DFT results

compound & space group & functional & enthalpy of formation [eV/atom] \\
\hline
VCrIr$_6$ intermetallic & P4/mmm & DFT-r2SCAN & -0.38 \\